Simulation summary

a-Al2SiO5, reaction Si-O + NH3 → Si-NH2 + H-O of one molecule with one Si-O bond, at one 1.61 Å bond between the attacked Si (bonded to 4 O) and the leaving O (bonded to 1 Si and 1 Al, bond angle 122°), selected for its low transition state / r²SCAN on r²SCAN+rVV10 geometries (remark: not checked against measurements; a learned potential made the glass; other bonds change too; the search is unsure in glasses with a metal) / energy of the molecule beside the bond before it reacts (relative to the free gas and the empty glass) -0.41 eV
amorphous organosilicate dielectric (SiCOH) with a CH2 bridge fraction of 0.25 (model composition Si32C16O48H32), reaction Si-C + H2O → Si-OH + H-C of one molecule with one Si-C bond, attack at the Si of one SiO2C2 unit, 1.86 Å bond taken as typical, leaving C attached to 2 H and 2 Si at 108°, 110° and 118° to this bond / r²SCAN+rVV10 (remark: not checked against measurements; the glass is a bond-switching model) / energy of the molecule beside the bond before it reacts (relative to the free gas and the empty glass) -0.57 eV
amorphous hydrogenated silicon carbonitride (a-SiCN:H) containing 39 at.% hydrogen (Si36N22C28H54 model), reaction Si-CH3 + HBr → Si-Br + CH4 of one molecule with one Si-CH3 bond, for one typical 1.87 Å bond joining the target Si (neighbors: 1 H, 3 C) to the leaving C (neighbors: 3 H, 1 Si, angles to this bond 105°, 113° and 114°) / r²SCAN+rVV10 (remark: not checked against measurements; the glass is a bond-switching model) / energy of the molecule beside the bond before it reacts (relative to the free gas and the empty glass) -0.15 eV
amorphous hydrogenated silicon carbonitride (a-SiCN:H) containing 21 at.% hydrogen (Si46N32C26H28 model), reaction Si-N + HF → Si-F + H-N of one molecule with one Si-N bond, for one typical Si–N bond of length 1.79 Å, Si bound to 3 N and 1 C, departing N bound to 3 Si, Si–N–Si angles of 116° and 120° to this bond / rev-vdW-DF2 on r²SCAN+rVV10 geometries (remark: not checked against measurements; the glass is a bond-switching model; this glass's gap and easiest reactions may be those of defects) / energy of the molecule beside the bond before it reacts (relative to the free gas and the empty glass) -0.68 eV
a-SiOCN (11 at.% H, Si40O40N18C10H14 supercell), reaction Si-N + H2 → Si-H + H-N of one molecule with one Si-N bond, one typical site, d(Si–N) = 1.73 Å, ∠Si–N–Si = 116° and 118° to this bond, attacked Si coordination 2 O + 1 N + 1 C, leaving N coordination 3 Si / r²SCAN on r²SCAN+rVV10 geometries (remark: not checked against measurements; the glass is a bond-switching model) / energy of the molecule beside the bond before it reacts (relative to the free gas and the empty glass) -0.05 eV
amorphous organosilicate dielectric (SiCOH) averaging 0.33 methyl groups per silicon atom (simulated as Si30C10O55H30), reaction Si-CH3 + H2O → Si-OH + CH4 of one molecule with one Si-CH3 bond, attack at the Si of one SiO3C1 unit, 1.83 Å bond taken as typical, leaving C attached to 3 H and 1 Si at 110°, 111° and 111° to this bond / rev-vdW-DF2 on r²SCAN+rVV10 geometries (remark: not checked against measurements; the glass is a bond-switching model) / energy of the molecule beside the bond before it reacts (relative to the free gas and the empty glass) -0.46 eV
amorphous organosilicate dielectric (SiCOH) averaging 0.67 methyl groups per silicon atom (simulated as Si27C18O45H54), reaction Si-O + HCl → Si-Cl + H-O of one molecule with one Si-O bond, for one representative 1.62 Å Si–O bond, attacked Si coordinated by 3 O and 1 C, leaving O by 2 Si, Si–O–Si angle 150° / PBE0-D3(BJ) on r²SCAN+rVV10 geometries (remark: not checked against measurements; the glass is a bond-switching model) / energy of the molecule beside the bond before it reacts (relative to the free gas and the empty glass) -0.38 eV
amorphous Si-O-C network in which 9% of the atoms are C and none are H (model stoichiometry Si42C10O64), reaction Si-O + NH3 → Si-NH2 + H-O of one molecule with one Si-O bond, for one representative 1.66 Å Si–O bond, attacked Si coordinated by 3 O and 1 C, leaving O by 2 Si, Si–O–Si angle 129° / PBE0-D3(BJ) on r²SCAN+rVV10 geometries (remark: not checked against measurements; the glass is a bond-switching model; other bonds change too) / energy of the molecule beside the bond before it reacts (relative to the free gas and the empty glass) -0.67 eV
carbon-doped oxide (SiCOH) with one CH3 per Si (amorphous Si22C22O33H66 model), reaction Si-O + HBr → Si-Br + H-O of one molecule with one Si-O bond, for one representative 1.63 Å Si–O bond, attacked Si coordinated by 3 O and 1 C, leaving O by 2 Si, Si–O–Si angle 148° / r²SCAN on r²SCAN+rVV10 geometries (remark: not checked against measurements; the glass is a bond-switching model) / energy of the molecule beside the bond before it reacts (relative to the free gas and the empty glass) 0.05 eV
PSG with a cation fraction P/(P + Si) of 1/9 (model Si32P4O74), reaction P-O + HCl → P-Cl + H-O of one molecule with one P-O bond, single representative site, bond length 1.57 Å, bond angle 134° at the leaving O, nearest neighbors 4 O for the attacked P and 1 P and 1 Si for the leaving O / r²SCAN+rVV10 (remark: not checked against measurements; the glass is a bond-switching model) / energy of the molecule beside the bond before it reacts (relative to the free gas and the empty glass) -0.44 eV
a-Ta2O5, reaction Ta-O + H2 → Ta-H + H-O of one molecule with one Ta-O bond, at a typical Ta–O–Ta linkage of 145°, breaking bond 1.95 Å, target Ta bonded to 6 O, leaving O to 2 Ta / rev-vdW-DF2 on r²SCAN+rVV10 geometries (remark: not checked against measurements; a learned potential made the glass; the search is unsure in glasses with a metal) / energy of the molecule beside the bond before it reacts (relative to the free gas and the empty glass) 0.90 eV
amorphous SiO2, reaction Si-O + CH3OH → Si-OCH3 + H-O of one molecule with one Si-O bond, at one 1.61 Å bond picked as typical, with the attacked Si bonded to 4 O, and the leaving O to 2 Si at an angle of 158° to the bond / r²SCAN+rVV10 (remark: not checked against measurements; a learned potential made the glass) / energy of the molecule beside the bond before it reacts (relative to the free gas and the empty glass) -0.33 eV
sp²-bonded amorphous BN, reaction B-N + H2 → B-H + H-N of one molecule with one B-N bond, scission of a representative 1.46 Å bond, with 3 N around the attacked boron and 3 B around the leaving nitrogen, whose other bonds lie 119° and 129° from it / PBE0-D3(BJ) on r²SCAN+rVV10 geometries (remark: not checked against measurements; the glass is a bond-switching model) / energy of the molecule beside the bond before it reacts (relative to the free gas and the empty glass) -0.17 eV
hydrogenated amorphous silicon carbide (SiC:H) with 42% H (modelled as Si40C44H60), reaction Si-Si + HCl → Si-Cl + H-Si of one molecule with one Si-Si bond, at one 2.28 Å bond picked for a low transition state, with the attacked Si bonded to 2 C and 2 Si, and the leaving Si to 3 C and 1 Si at angles of 103°, 112° and 117° to the bond / rev-vdW-DF2 on r²SCAN+rVV10 geometries (remark: not checked against measurements; the glass is a bond-switching model) / energy of the molecule beside the bond before it reacts (relative to the free gas and the empty glass) 0.30 eV
a-SiBCN (8 at.% H, Si28B24N54C8H10 supercell), reaction Si-C + NH3 → Si-NH2 + H-C of one molecule with one Si-C bond, at one 1.77 Å bond picked for a low transition state and for a low product, with the attacked Si bonded to 2 N and 1 C, and the leaving C to 1 B and 2 Si at angles of 110° and 117° to the bond / r²SCAN on r²SCAN+rVV10 geometries (remark: not checked against measurements; the glass is a bond-switching model; this glass's gap and easiest reactions may be those of defects) / energy of the molecule beside the bond before it reacts (relative to the free gas and the empty glass) -1.61 eV
SiOₓ glass (x = 1.5, simulated as Si44O66), reaction Si-Si + NH3 → Si-NH2 + H-Si of one molecule with one Si-Si bond, one typical site, d(Si–Si) = 2.33 Å, attacked Si bound to 3 O + 1 Si, leaving Si to 1 O + 3 Si, ∠(attacked–leaving–neighbor) = 104°, 108°, 114° / r²SCAN on r²SCAN+rVV10 geometries (remark: not checked against measurements; the glass is a bond-switching model; other bonds change too) / energy of the molecule beside the bond before it reacts (relative to the free gas and the empty glass) -0.01 eV